Simulation summary

C$_{5}$H$_{11}$KO$_{8}$S (P2$_{1}$)
functional: r²SCAN+rVV10
bulk over shear modulus: 2.21
longitudinal sound speed: 4.56 km/s
transverse sound speed: 2.42 km/s
mean sound speed: 2.71 km/s
Debye temperature: 395 K
minimum lattice thermal conductivity: 1.3 W/(m K)